According to HSE06, the Li_Al-Y_Al associate in wurtzite AlN (ground-state configuration in each charge state) (remark: not checked against measurements) has an E(-1/-2) - E_VBM of 1.91 eV, a pressure coefficient of the (-1/-2) transition level relative to the valence band maximum of 9 meV/GPa and a ∂(E_CBM − ε(-1/-2))/∂P of 34 meV/GPa.
At the HSE06 level, the C_i-F_i associate in 4H-CSi (ground-state configuration in each charge state) (remark: the spin is unsure; not checked against measurements) shows an E(-1/-2) - E_VBM of 2.61 eV, a pressure coefficient of the (-1/-2) transition level relative to the valence band maximum of 4 meV/GPa and a ∂(E_CBM − ε(-1/-2))/∂P of -1 meV/GPa.